Calculated properties

formula & symmetry & case & method & remark & ³³S nuclear quadrupole coupling constant [MHz] & local spin population from Voronoi analysis [electrons] \\
\hline
4H-silicon carbide & P63mc & S-B pair (SC–BC), 4H polytype, charge 0, spin 1/2, on the hexagonal site of C and the quasi-cubic site of C, about C1 symmetry, nucleus: S with 4 Si at 2.16 to 2.28 Å, part of the defect, 2.28 Å from the atom with the most spin & r²SCAN on HSE06 geometries & probably depends on the cell's size & 4.23 & 0.024 \\